Calculated properties

Formula	System	Method	Shortest bond from adsorbate Al to surface S [Å]	Largest change in Al-Cl bond length on adsorption [Å]	Largest change in Al-C bond length on adsorption [Å]	Largest change in C-H bond length on adsorption [Å]
AlMeCl2 adsorbed on a free monolayer of MoS2	coverage 0.72 per nm², intact	r2SCAN+rVV10	2.63	0.030	0.010	0.003